{"compound": "polar orthorhombic (Pca21) Hf0.5Zr0.5O2 with Y on 6.25% of the cation sites, compensating vacancies on 1.56% of the O sites and uncompensated vacancies on 3.12% of the O sites", "system": "stress-free, one quasi-random Hf15Zr15Y2O61 cell", "method": "HSE06", "remark": "not checked against measurements", "arithmetic mean of the Voigt and Reuss bulk moduli [GPa]": 201, "arithmetic mean of the Voigt and Reuss shear moduli [GPa]": 99}
{"compound": "Gd,Ta-codoped polar orthorhombic HfO2 (Pca2₁) with 12.5% Gd and 12.5% Ta on the cation sites", "system": "cell and ions relaxed to zero stress, single Hf24Gd4Ta4O64 SQS cell", "method": "r2SCAN+rVV10", "remark": "not checked against measurements", "arithmetic mean of the Voigt and Reuss bulk moduli [GPa]": 208, "arithmetic mean of the Voigt and Reuss shear moduli [GPa]": 109}